tetragonal HfH2(101) deposited on hexagonal AlN(11-20) by r²SCAN+rVV10 (remark: this method failed a lab check: work of separation) → work of separation 1.68 J m-2
C49 ZrSi2(010) deposited on cubic V3Ge(100) by r²SCAN+rVV10 → work of separation 4.06 J m-2, closest atomic contact across the interface 2.33 Å, contact potential difference V_CPD 0.915 eV
cubic Ti2C(100) deposited on orthorhombic BaAg2(121) by r²SCAN+rVV10 → work of separation 1.57 J m-2, closest atomic contact across the interface 2.68 Å, contact potential difference V_CPD 1.16 eV
tetragonal Ca2ZnN2(001) deposited on tetragonal AgYTe2(001) by r²SCAN+rVV10 → work of separation 0.746 J m-2, closest atomic contact across the interface 2.23 Å, interfacial dipole -2.45 eV
hexagonal MoP(10-10) deposited on orthorhombic Ni2Si(100) by r²SCAN+rVV10 → work of separation 3.39 J m-2, closest atomic contact across the interface 2.19 Å, contact potential difference V_CPD 0.845 eV
orthorhombic FeSe2(010) deposited on rhombohedral Al2O3(01-12) by r²SCAN+rVV10 → work of separation 0.803 J m-2, closest atomic contact across the interface 2.55 Å, interfacial dipole 0.203 eV
cubic TiN(100) deposited on TiSi2(021) (Cmcm) by r²SCAN+rVV10 → work of separation 1.50 J m-2, closest atomic contact across the interface 1.87 Å, contact potential difference V_CPD -2.01 eV
cubic RbCl(100) deposited on polar orthorhombic ZrO2(100) by r²SCAN+rVV10 → work of separation 0.393 J m-2, closest atomic contact across the interface 2.71 Å, interfacial dipole -1.56 eV